{"formula": "CoNi2In4", "sg": "R-3m", "xc": "MACE-MPA-0 (machine-learned potential)", "elastic stiffness c44 [GPa]": 34.25, "ν_VRH": 0.350, "polycrystalline longitudinal sound velocity [km s⁻¹]": 3.613, "polycrystalline shear wave velocity [km s⁻¹]": 1.736, "θD from the mean sound velocity [K]": 217.5}
{"formula": "AlC₃Ga₂Mn₃Sc₆", "sg": "C2/m, #12", "case": "under uniaxial strain of -0.8% in the [100] direction", "xc": "DFT-r2SCAN", "longest C–neighbour distance in the first coordination sphere [angstrom]": 1.844, "mean transverse normal strain [%]": 0.229}
{"formula": "Cd₂Ge₃O₈", "sg": "C2/m, #12", "case": "under uniaxial strain of -1.2% in the [100] direction", "xc": "DFT-PBEsol", "remark": "doubtful", "directionally averaged hole effective mass (harmonic mean) [mₑ]": 1.811}
{"formula": "MgTe₆Zn₅", "sg": "P3m1, #156", "xc": "DFT-PBEsol", "directionally averaged hole effective mass (harmonic mean) [mₑ]": 0.237, "Hill shear modulus [GPa]": 21.02, "polycrystalline Young's modulus (Hill) [GPa]": 54.96, "elastic stiffness c11 [GPa]": 78.73, "elastic stiffness c12 [GPa]": 34.97}
{"formula": "CdHf₄Mg₃Ni₆", "sg": "Pm, #6", "xc": "DFT-r2SCAN", "heat of formation [eV/atom]": -0.20}
{"formula": "GeSeTa₂Te", "sg": "P3m1, #156", "xc": "rev-vdW-DF2", "computed band gap [eV]": 0.00}
{"formula": "CoCsS₂", "sg": "Immm, #71", "xc": "TASK", "DOS near EF (about ±0.2 eV) [states/eV per atom]": 0.230, "electron spin polarization in an energy window around EF [%]": 29.91, "maximum local spin moment [μB]": 2.627}
{"formula": "Mn₂Ni₉Pt", "sg": "P4/mmm, #123", "xc": "DFT-PBEsol", "total magnetic moment per atom [μ_B/atom]": 0.92}
{"formula": "He", "sg": "P6₃/mmc, #194", "case": "1.5 GPa", "xc": "r2SCAN+D3(BJ)", "Hill shear modulus [GPa]": 3.48, "polycrystalline Young's modulus (Hill) [GPa]": 8.88, "elastic stiffness c11 [GPa]": 11.69, "elastic stiffness c12 [GPa]": 5.12, "elastic stiffness c13 [GPa]": 3.21}
{"formula": "BaO₈SrW₂", "sg": "I4̄, #82", "xc": "DFT-HSE06", "unit-cell parameter a [angstrom]": 5.565, "unit-cell parameter c [angstrom]": 12.36, "density [g/cm³]": 6.253, "mean nearest-neighbor separation [angstrom]": 1.933}
{"formula": "C₃SiTaTi₅", "sg": "P3m1, #156", "xc": "DFT-HSE06", "remark": "doubtful: it includes the strain energy of another functional's geometry", "heat of formation [eV/atom]": -0.60}
{"formula": "CuInSe₄Sn", "sg": "Imma, #74", "case": "in the unit cell of CuInSnS₄", "xc": "DFT-r2SCAN", "mean nearest-neighbor separation [angstrom]": 2.376, "average of the 4 shortest interatomic distances from the Se site [angstrom]": 2.541}
{"formula": "CaIrLaZn", "sg": "Amm2, #38", "case": "under uniaxial strain of -1.5% in the [001] direction", "xc": "DFT-r2SCAN", "unit-cell parameter a [angstrom]": 4.158, "b-axis length [angstrom]": 4.190, "unit-cell parameter c [angstrom]": 11.21, "density [g/cm³]": 7.423, "mean nearest-neighbor separation [angstrom]": 2.827, "shortest Ca–neighbor distance in the first coordination shell [angstrom]": 3.079}
{"formula": "Au₃Ba₂GaIn₄", "sg": "P4̄m2, #115", "case": "under biaxial strain of -1.5% in the (100) plane", "xc": "DFT-r2SCAN", "unit-cell parameter c [angstrom]": 10.98, "density [g/cm³]": 8.927, "mean nearest-neighbor separation [angstrom]": 2.912, "shortest In–neighbor distance in the first coordination shell [angstrom]": 2.714, "longest In–neighbour distance in the first coordination sphere [angstrom]": 2.827, "out-of-plane strain ε⊥ for the (100) orientation [%]": 1.398}
{"formula": "Ruddlesden-Popper Ba2ZrO4", "sg": "I4/mmm", "case": "+1.5% shear strain between [001] and [100]", "xc": "vdW-DF2", "remark": "doubtful", "CBM effective mass [mₑ]": 0.60}
{"formula": "C₄GeHf₄Sn", "sg": "I4̄, #82", "xc": "DFT-PBEsol", "CBM effective mass [mₑ]": 0.64}
{"formula": "B2 AlPd", "sg": "Pm3̄m, #221", "case": "under uniaxial strain of +1% in the [111] direction", "xc": "rMS-RPBEl", "computed band gap [eV]": 0.00}
{"formula": "MoTaW₅", "sg": "Fmm2, #42", "case": "under biaxial strain of -4.5% in the (001) plane", "xc": "DFT-r2SCAN", "longest Ta–neighbour distance in the first coordination sphere [angstrom]": 2.847, "out-of-plane strain ε⊥ for the (001) orientation [%]": 4.020}
{"formula": "Nb₄Pt₃Ti", "sg": "Cmmm, #65", "xc": "DFT-PBEsol", "heat of formation [eV/atom]": -0.55}
{"formula": "Al₂InN₂Sb", "sg": "Cm, #8", "xc": "DFT-PBEsol", "heat of formation [eV/atom]": -0.42}
{"formula": "As₄IrRh₃Ti₄", "sg": "P4̄3m, #215", "case": "in the unit cell of Hf₄IrRh₃As₄", "xc": "PET-OMAD-S+D3(BJ) (machine-learned potential)", "bulk modulus B [GPa]": 124}
{"formula": "Ga₂HfO₂Ti₅", "sg": "Amm2, #38", "xc": "DFT-r2SCAN", "heat of formation [eV/atom]": -1.44}
{"formula": "As₂O₂S", "sg": "P1, #1", "case": "P1 atomic arrangement with 44% mixed pairs", "xc": "rev-vdW-DF2", "heat of formation [eV/atom]": -0.88}
{"formula": "Zn2Ga3AlIn2", "sg": "Immm", "xc": "DFT-PBEsol", "DOS near EF (about ±0.2 eV) [states/eV per atom]": 0.334}